Calculated properties

According to DFT-HSE06, BeBr2 (space group Ibam) has a calculated widest gap near the Fermi level of 6.587 eV and a calculated gap between filled and empty levels of 6.587 eV.

According to r2SCAN+rVV10, Si(As) (next to 3 Al and 1 Ga) in GaAlAs2 (space group Pmn21) (1 of 16 replaced) has a calculated widest gap near the Fermi level of 1.513 eV and a calculated gap between filled and empty levels of 0.000 eV.

At the DFT-PBE level, WO3 (space group Cmcm) ((010) biaxial strain, ε∥ = +2.4%) shows a calculated widest gap near the Fermi level of 1.107 eV and a calculated gap between filled and empty levels of 1.107 eV. Measurements on WO3 (P21/c) find a band gap of 2.7 eV (n-type).

At the PBEsol+U level, BaSrTi2O6 (space group R3m) shows a calculated widest gap near the Fermi level of 2.399 eV and a calculated gap between filled and empty levels of 2.399 eV. As measured, Ba0.5Sr0.5TiO3 (alloy, Pm-3m) has an optical gap of 3.96 eV (film).